Calculated properties

MgZnO2 (Pmc21), Re on Mg's site, an ordered alloy | r2SCAN with HSE06 band edges | highest stable charge: 4 e | lowest stable charge: 0.00 e
BiSbTe3 (P2/m, #10), copper replacing bismuth (Cu_Bi), atomically ordered alloy | HSE06 (remark: a further charge may be stable; this method missed its lab check) | highest stable charge: 0.00 e | lowest stable charge: -2 e
MgAl2O4 spinel (Fd-3m), interstitial Ru | r2SCAN with HSE06 band edges (remark: a lower state may be missing; the carriers may be the host's own; a charge may not be stable) | highest stable charge: 5 e
ordered AlSb0.125As0.875 (F-43m, #216), molybdenum replacing aluminum (Mo_Al), ordered-alloy host, Wyckoff position 16e, coordinated by 3 As and 1 Sb (mean bond length 2.49 Å) | DD-RSH-CAM | highest stable charge: 1 e | lowest stable charge: -1 e
clausthalite (PbSe), silver replacing lead (Ag_Pb) | r2SCAN+rVV10 with HSE06 band edges (remark: this method missed its lab check) | highest stable charge: 0.00 e | lowest stable charge: -1 e
ordered Mg0.125Zn0.875Se (F-43m, #216), yttrium replacing zinc (Y_Zn), chemically ordered alloy, 4b site, 4 Se neighbors, mean bond length 2.47 Å | DD-RSH-CAM (remark: this method missed its lab check) | highest stable charge: 1 e | lowest stable charge: 0.00 e
orthorhombic perovskite ZrPbO3 (Pbam, #55), interstitial ruthenium (Ru_i) | HSE06 (remark: a lower state may be missing; a further charge may be stable; this method missed its lab check) | highest stable charge: 5 e
ordered Ga0.25Al0.75P (P-43m, #215), oxygen replacing phosphorus (O_P), atomically ordered alloy | HSE06 (remark: this method missed its lab check) | highest stable charge: 1 e | lowest stable charge: -1 e
ZrSiO4 (I41/amd), N on O's site | r2SCAN with HSE06 band edges (remark: a further charge may be stable; the carriers may be the host's own; a charge may not be stable; this method missed its lab check) | highest stable charge: 5 e
GaAl7N8 (Cm), Mn on Al's site, an ordered alloy, on the 4b site with 4 N neighbours at a mean 1.89 Å | HSE06 (remark: this method missed its lab check) | highest stable charge: 2 e | lowest stable charge: -1 e
ordered Mg0.5Zn0.5Se (P-4m2, #115), iridium replacing magnesium (Ir_Mg), atomically ordered alloy | HSE06 | highest stable charge: 2 e | lowest stable charge: -1 e
ordered In0.25Al0.75As (P-43m, #215), zirconium replacing aluminum (Zr_Al), atomically ordered alloy | HSE06 (remark: a further charge may be stable; this method missed its lab check) | highest stable charge: 1 e | lowest stable charge: 0.00 e
As2Se3 (C2/m), Sr on As's site, on the 4i site with 3 Se neighbours at a mean 2.47 Å | HSE06 (remark: a charge may not be stable; a further charge may be stable; this method missed its lab check) | highest stable charge: 1 e | lowest stable charge: -1 e
ferroelectric LiNbO3 (R3c), In on Nb's site | r2SCAN with HSE06 band edges (remark: a further charge may be stable) | highest stable charge: 0.00 e
Al3YN4 (Cm, #8), interstitial oxygen (O_i), atomically ordered alloy | HSE06 (remark: a lower state may be missing; this method missed its lab check) | highest stable charge: 2 e
LiNbO3-type TaLiO3, interstitial platinum (Pt_i) | HSE06 (remark: a lower state may be missing; a charge may not be stable; a further charge may be stable; the carriers may be the host's own; the guest may have taken a host atom's site; this method missed its lab check) | highest stable charge: 6 e
ordered ZnSe0.25S0.75 (P-43m, #215), iridium replacing zinc (Ir_Zn), atomically ordered alloy | HSE06 (remark: a charge may not be stable) | highest stable charge: 2 e | lowest stable charge: -2 e
ordered Hf0.5Zr0.5O2 (P-1, #2), indium replacing hafnium (In_Hf), atomically ordered alloy | HSE06 (remark: a charge may not be stable; a further charge may be stable; not checked against measurements) | highest stable charge: 1 e
ordered Mg0.75Cd0.25Te (P-43m, #215), iridium replacing cadmium (Ir_Cd), atomically ordered alloy | DD-RSH-CAM (remark: a charge may not be stable) | highest stable charge: 2 e
orthorhombic Sb2Se3, sulfur replacing selenium (S_Se), Wyckoff 4c, CN = 3 (Sb), d_avg = 2.76 Å | DD-RSH-CAM (remark: a charge may not be stable; a further charge may be stable) | highest stable charge: 2 e | lowest stable charge: 0.00 e
ordered Ga0.75Al0.25P (P-43m, #215), palladium replacing gallium (Pd_Ga), atomically ordered alloy | r2SCAN with HSE06 band edges | highest stable charge: 1 e
ordered GeSe0.25S0.75 (P-1, #2), potassium replacing germanium (K_Ge), ordered alloy, Wyckoff position 2i, coordinated by 3 S at an average distance of 2.44 Å | DD-RSH-CAM (remark: this method missed its lab check) | highest stable charge: 0.00 e | lowest stable charge: -1 e
InAlP2 (P-4m2), interstitial Pd | HSE06 (remark: a lower state may be missing; a further charge may be stable; a charge may not be stable; this method missed its lab check) | highest stable charge: 1 e | lowest stable charge: 0.00 e
ordered AlSb0.75As0.25 (P-43m, #215), hafnium replacing aluminum (Hf_Al), atomically ordered alloy | r2SCAN+rVV10 with HSE06 band edges (remark: a further charge may be stable; this method missed its lab check) | highest stable charge: 1 e | lowest stable charge: 0.00 e
Si2CN4 (Aea2, #41), rhenium replacing silicon (Re_Si) | HSE06 | highest stable charge: 2 e
ordered Ga0.875Al0.125As (F-43m, #216), cobalt replacing aluminum (Co_Al), atomically ordered alloy | HSE06 (remark: this method missed its lab check) | highest stable charge: 0.00 e | lowest stable charge: -1 e
ordered Sc0.125Al0.875N (Cm, #8), cadmium replacing aluminum (Cd_Al), chemically ordered alloy, 2a site, 4 N neighbors, mean bond length 1.91 Å | DD-RSH-CAM (remark: a further charge may be stable; this method missed its lab check) | highest stable charge: 0.00 e | lowest stable charge: -1 e
rhombohedral YOF (R-3m, #166), interstitial gold (Au_i) | r2SCAN with HSE06 band edges (remark: a lower state may be missing; the carriers may be the host's own; a charge may not be stable; a further charge may be stable) | highest stable charge: 4 e
InAl3P4 (P-43m), vanadium (V, which isn't a vacancy) on In's site, an ordered alloy | HSE06 (remark: this method missed its lab check) | highest stable charge: 0.00 e | lowest stable charge: -1 e